{"compound": "bare monoclinic-phase ZrO2 (-111) substrate", "system": "surface Zr atom (bonded to 6 O, and to I of the adsorbate; 1.2 Å below the adsorbate-free surface's top heavy atom; one of 2 alike) beside intact adsorbed SiH2I2, at a coverage of 0.75/nm²", "method": "HSE06 ΔSCF on r2SCAN+rVV10 geometries", "remark": "its lab check passed, but had no case like this; partly dissociated, with a bond stretched by over 18%; at best metastable, as a reacted form is lower; less sure for a transition metal in a compound", "Zr 3d5/2 BE shift from the substrate signal [eV]": 0.10}